Calculated properties

## gaseous SiI(NMe2), name: (dimethylamido)iodosilicon
G0W0@ωB97X-D3(BJ)//ωB97X-D3(BJ) results
remark: not checked against measurements
binding energy of occupied level 12 (counted from the highest, with levels of like energy grouped): 21.0 eV
binding energy of occupied level 13 (counted from the highest, with levels of like energy grouped): 21.1 eV
binding energy of occupied level 14 (counted from the highest, with levels of like energy grouped): 23.5 eV
binding energy of occupied level 15 (counted from the highest, with levels of like energy grouped): 28.4 eV

## gaseous C6H5Cl, name: chlorobenzene
G0W0@ωB97X-D3(BJ)//ωB97X-D3(BJ) results
remark: not checked against measurements
binding energy of occupied level 12 (counted from the highest, with levels of like energy grouped): 20.2 eV
binding energy of occupied level 13 (counted from the highest, with levels of like energy grouped): 23.2 eV
binding energy of occupied level 14 (counted from the highest, with levels of like energy grouped): 24.0 eV
binding energy of occupied level 15 (counted from the highest, with levels of like energy grouped): 25.8 eV
binding energy of occupied level 16 (counted from the highest, with levels of like energy grouped): 27.5 eV